DFT results

Within PET-MAD-S 1.6 (machine-learned potential), InSbSeTe2 (Imm2, No. 44) is found to have a formation energy per atom of -0.17 eV atom⁻¹.

Al6C10Hf3Ti3 (P-3m1, No. 164) was studied in AM05 (remark: doubtful: it includes the strain energy of another functional's geometry), where its formation energy per atom equals -0.53 eV atom⁻¹.

In2STe (Ama2, No. 40) was studied in LDA, where its formation energy per atom equals -0.35 eV atom⁻¹.

AsGaInP (Pmm2, No. 25) was studied in LAK (remark: doubtful: it includes the strain energy of another functional's geometry), where its formation energy per atom equals -0.45 eV atom⁻¹.

Within PBE, MoNbCN (P3m1) is found to have a formation energy per atom of -0.60 eV atom⁻¹.

Within PBE, MoN2W (P63/mmc, No. 194) is found to have a formation energy per atom of -0.28 eV atom⁻¹.

CoNi3Si8 (Pm-3m, No. 221) was studied in PBE, where its formation energy per atom equals -0.41 eV atom⁻¹.

BaO6SrTi2 (P4/mmm, No. 123) was studied in SevenNet-0+D3(BJ) (machine-learned potential), where its formation energy per atom equals -3.25 eV atom⁻¹.